Computed values

| Crystal | Space group | Method | Remark | net magnetic moment μ [μB/atom] |
|---|---|---|---|---|
| MnNi2 | I41/amd | r2SCAN | the magnetic order is undecided | 1.63 |
| YIn3S6 | R3 | r2SCAN | - | 0.00 |